When monoclinic VRhO$_4$ [Cc, no. 9] is calculated with r²SCAN+U, the theoretical E$_g$^dir is 0.85 eV.